Calculated properties

1. cubic CoSi2 (cobalt disilicide) (space group #225), Cl randomly substituted for Co, concentration 9% on the cobalt sublattice, 2.9 per 100 sites overall: PBEsol (remark: many defects may have changed form on relaxing) density 4.84 g/cm3, volumetric strain with respect to the ideal crystal with an equal number of sites (error bar of at least 0.5 percentage points) 3.4 %
2. t-phase Hf0.5Zr0.5O2 (space group P42/nmc) with 6.25 cation% Y and 3.12 cation% W, zero external stress, random alloy modelled by one Zr15Hf14Y2WO64 SQS: r2SCAN+rVV10 density 8.121 g/cm3, effective polar optical phonon frequency 208 cm-1
3. orthorhombic TiSi2 (titanium disilicide) (space group #70), S randomly substituted for Si, concentration 9% on the silicon sublattice, 6.2 per 100 sites overall: PBEsol density 4.22 g/cm3, volumetric strain with respect to the ideal crystal with an equal number of sites (error bar of at least 0.5 percentage points) -0.3 %
4. cubic NiAl (nickel monoaluminide) (space group #221), Zn randomly substituted for Al, concentration 50% on the aluminum sublattice, 25.0 per 100 sites overall: PBEsol density 7.52 g/cm3, volumetric strain with respect to the ideal crystal with an equal number of sites (error bar of at least 0.5 percentage points) -0.8 %
5. hexagonal Ru (ruthenium) (space group #194), Ti randomly substituted for Ru, 3.1 for every 100 atomic sites of the perfect crystal: PBEsol density 12.4 g/cm3, volumetric strain with respect to the ideal crystal with an equal number of sites (error bar of at least 0.5 percentage points) 0.4 %
6. cubic Al (aluminum) (space group #225), Ge randomly substituted for Al, 25.0 for every 100 atomic sites of the perfect crystal: PBEsol density 3.80 g/cm3, volumetric strain with respect to the ideal crystal with an equal number of sites (error bar of at least 0.5 percentage points) 3.4 %
7. t-phase ZrO2 (space group P42/nmc) with 3.12 cation% Ge and 3.12 cation% Sn, zero external stress, random alloy modelled by one Zr30GeSnO64 SQS: r2SCAN+rVV10 density 6.107 g/cm3, effective polar optical phonon frequency 218 cm-1
8. tetragonal LaSi2 (lanthanum disilicide) (space group #141), Si randomly substituted for La, concentration 19% on the lanthanum sublattice, 6.2 per 100 sites overall: PBEsol (remark: many defects may have changed form on relaxing; not fully relaxed) density 4.68 g/cm3, volumetric strain with respect to the ideal crystal with an equal number of sites (error bar of at least 0.5 percentage points) -2.0 %
9. Zr4Al3 (space group P6/mmm), randomly placed Zr vacancies, 6.2 per 100 lattice sites, or 11% of the Zr sites, begun with parallel moments: PBEsol (remark: many defects may have changed form on relaxing; relaxed without spin) density 5.14 g/cm3, volumetric strain with respect to the ideal crystal with an equal number of sites (error bar of at least 0.5 percentage points) -2.6 %
10. tetragonal (P42/nmc) Hf0.25Zr0.75O2 doped with 6.25 at.% Si (cation basis), zero external stress, random alloy modelled by one Zr23Hf7Si2O64 SQS: r2SCAN+rVV10 (remark: the tetragonal cell is distorted, and is tetragonal only on average) density 6.900 g/cm3, effective polar optical phonon frequency 208 cm-1
11. monoclinic (P21/c) HfO2 where La occupies 6.25% of the cation sites and H occupies 3.12% of the anion sites, zero external stress, random alloy modelled by one Hf30La2O62H2 SQS: r2SCAN+rVV10 density 9.883 g/cm3, effective polar optical phonon frequency 341 cm-1
12. Si-Sn co-doped m-HfO2 (P21/c), 6.25 cat% Si and 6.25 cat% Sn, zero external stress, random alloy modelled by one Hf28Si2Sn2O64 SQS: r2SCAN+rVV10 density 9.628 g/cm3, effective polar optical phonon frequency 342 cm-1